First-principles data

We ran LAK on r2SCAN geometries on an O atom (bonded to 1 In, 1 Ga and 2 Zn at 1.88 to 2.39 Å) in amorphous 4:1:1 indium-gallium-zinc oxide (defect-free, melt-quenched sample 7) (remark: such values missed their lab check; a learned potential made the glass) and found that its quadrupole coupling C_Q of ¹⁷O is 2.40 MHz.
When an ordered monolayer of the phosphonic acid C6H7O3P (R-PO(OH)2 → RPO3H* + ½ H2, R = phenyl) on bare WC(0001), ending in W (2-molecule cell, 4.55 molecules/nm²) is calculated with BEEF-vdW on rev-vdW-DF2 geometries (remark: this kind of calculation missed its lab check; such changes were mostly too negative), the change in work function on coating is -2.83 eV.
We ran DFT-r2SCAN on a Zn atom (neighbours O at 1.92, 1.96 and 1.97 Å; H at 1.64 Å; nearest metal Zn at 2.71 Å; 1.64 Å from the defect) at interstitial H (charge -1; as H on metal; nearest metals Zn at 1.6 Å, In at 1.9 Å, Zn at 2.2 Å, In at 3.2 Å and In at 3.2 Å) in amorphous In-Zn oxide (In:Zn = 1:1) (remark: such values missed their lab check; a learned potential made the glass; usually not the lowest form at this charge) and found that its quadrupole coupling C_Q of ⁶⁷Zn is -10.0 MHz and its field-gradient asymmetry η is 0.76.
We ran PBEsol ΔSCF on r2SCAN+rVV10 geometries on a C atom (bonded to 2 F and C, and to O of the surface) of intact adsorbed hexafluorobutadiene on clean monoclinic HfO$_2$(001) surface (adsorbed at an areal density of 0.95/nm²) (remark: its lab check passed, but had no case like this; the surface is metastable, as it has a lower form; at best metastable, as a reacted form is lower; a bond of the surface opens; less sure, as electrons probably drifted into a level that the hole pulls down) and found that its core-level C 1s binding energy (from the vacuum level of the adsorbate-free surface, calibrated to one measured line) is 296.47 eV.
When diffusion of the Co vacancy along the coincidence interface of B20 CoSi(001) with Ru(0001) (5:15 coincidence cell, rotation angle 11.6°, Ru strained by 2.5% and -1.4%) is calculated with RPBE (remark: the same calculation in r2SCAN missed its lab check; an idealized interface; not relaxed in its magnetic state; the saddle's electronic state is unsure; the interface was relaxed in a higher electronic state), the migration barrier in the easiest direction minus the bulk's is -0.75 eV and the migration barrier in the easiest direction minus the bulk's, plus the segregation energy is -1.38 eV.
We ran RPBE on a single ruthenium adatom at a B step with a triangular microfacet on Ru(0001), with Ni in every third edge site (remark: the same calculation in r2SCAN+rVV10 missed its lab check on barriers; functionals disagree on its spin; the added element's arrangement is assumed) and found that its hopping barrier on the upper terrace is 0.673 eV, its hopping barrier along the step's foot is 0.663 eV, its barrier for descending the step by a hop, from its upper edge is 0.558 eV and its Ehrlich-Schwoebel barrier by a hop (descent saddle less terrace saddle) is 0.147 eV.
We ran PBEsol on HSE06 geometries on the magnesium-zirconium pair (Mg$_\text{Al}$–Zr$_\text{Al}$) in alpha-aluminum oxide (charge +1, spin 1/2, about C1 symmetry, nucleus: Mg with 6 O at 1.89 to 2.37 Å, part of the defect, 2.37 Å from the atom with the most spin) and found that its quadrupole coupling eQVzz/h of ²⁵Mg is 9.29 MHz and its net spin on the atom (in its Voronoi cell) is 0.004 electrons.
We ran LAK on r2SCAN geometries on a Ga atom (bonded to 4 O; 3.77 Å from the defect) at interstitial H (charge -1; as a hydroxyl; nearest metals Ga at 2.4 Å, Ga at 2.6 Å, Zn at 2.7 Å, Ga at 3.0 Å and Ga at 3.2 Å) in amorphous Ga-Zn oxide (Ga:Zn = 5:1) (remark: such values missed their lab check; a learned potential made the glass; metals trap two of the electrons; includes a lasting rearrangement of the glass) and found that its quadrupole coupling C_Q of ⁷¹Ga is 24.7 MHz.
When an O vacancy with added H and F near the interface of monoclinic HfO2(001) on amorphous SiO2 (distance to interface 1 = 0.2 Å, in m-HfO$_2$) is calculated with TASK (remark: one site in one model; the same calculation in HSE06 missed its lab check), the transition level above valence band of monoclinic HfO2 (0/-2) is 5.02 eV.
We ran rev-vdW-DF2 on the transition state for diffusion of C into the Ni-terminated δ-Ni2Si(100) surface (b < a < c setting, 1.9 C/nm², between the best surface site and the best site within 2.15 Å of the surface) (remark: the highest saddle may be that of a move along the surface) and found that its vibrational frequency of C in the fixed host (lower of two modes across the path) is 502 cm⁻¹ and its vibrational frequency of C in the fixed host (higher of two modes across the path) is 527 cm⁻¹.
When a free-standing (101) film of 6 cation layers cut from tetragonal (P42/nmc) ZrO2 (indexed on a 3.6 × 3.6 × 5.2 Å cell, bare, doped with 2 In for Zr and 1 O vacancy per 45 Å² cell, dopants in the middle layers) is calculated with r2SCAN+rVV10 (remark: not checked against measurements; the doped film is only metastable), the mean change on doping in the bond vectors of cation layer 1 (counted from the surface, mean of both faces) is 0.21 Å, the mean change on doping in the bond vectors of cation layer 2 (counted from the surface, mean of both faces) is 0.28 Å and the mean change on doping in the bond vectors of cation layer 3 (counted from the surface, mean of both faces) is 0.23 Å.
We ran G0W0@ωB97X-D3(BJ)//ωB97X-D3(BJ) on gaseous VPhCl3 (name: trichloro(phenyl)vanadium) (remark: not checked against measurements) and found that its binding energy of occupied level 19 (counted from the highest, with levels of like energy grouped) is 17.6 eV, its binding energy of occupied level 20 (counted from the highest, with levels of like energy grouped) is 19.7 eV, its binding energy of occupied level 21 (counted from the highest, with levels of like energy grouped) is 20.1 eV, its binding energy of occupied level 22 (counted from the highest, with levels of like energy grouped) is 23.9 eV, its binding energy of occupied level 23 (counted from the highest, with levels of like energy grouped) is 24.7 eV and its binding energy of occupied level 24 (counted from the highest, with levels of like energy grouped) is 26.7 eV.
We ran r2SCAN on HSE06 geometries on the magnesium-hydrogen pair (Mg$_\text{B}$–H$_\text{i}$) in zinc-blende boron nitride (charge -1, spin 1/2, about C3v symmetry, nucleus: N with 4 B at 1.54 to 1.57 Å, 3.17 Å from the atom with the most spin, mean of 3 alike) (remark: this charge is never the stable one) and found that its quadrupole coupling eQVzz/h of ¹⁴N is -0.53 MHz and its net spin on the atom (in its Voronoi cell) is 0.009 electrons.
When an O atom (bonded to 1 In and 2 Ga; 2.51 Å from the defect) at interstitial H (charge +1; as a hydroxyl; nearest metals In at 2.5 Å, Ga at 2.5 Å, Ga at 2.7 Å, Ga at 3.1 Å and Ga at 3.1 Å) in amorphous oxide of In and Ga in the atomic ratio 1:1 is calculated with DFT-r2SCAN (remark: such values missed their lab check; a learned potential made the glass; includes a lasting rearrangement of the glass), the quadrupole coupling C_Q of ¹⁷O is 4.00 MHz and the field-gradient asymmetry η is 0.59.
We ran RPBE on r2SCAN geometries on a sodium substitutional on tungsten (Na$_\text{W}$) in tungsten mononitride in Pm-3m (remark: not checked against measurements) and found that its solution energy (against bulk Na and bulk W) is 3.52 eV.
We ran HSE06 on r2SCAN geometries on a Ga atom (bonded to 4 O; 3.79 Å from the defect) at an O vacancy (charge +2; the missing O was bonded to 2 Ga and 1 Zn; nearest metals Ga at 2.0 Å, Ga at 2.4 Å, Zn at 2.9 Å, Ga at 3.0 Å and Zn at 3.7 Å) in amorphous Ga-Zn oxide (Ga:Zn = 2:1) (remark: such values missed their lab check; a learned potential made the glass; includes a lasting rearrangement of the glass) and found that its quadrupole coupling C_Q of ⁷¹Ga is -18.8 MHz.